With r2SCAN, we obtain for CeIrIn2 (space group Cmcm) a calculated band gap of 0.00 eV.
Calculations on monoclinic Sr<sub>2</sub>CdIrO<sub>6</sub> (space group P2<sub>1</sub>/c) with r2SCAN yield a calculated band gap of 0.87 eV.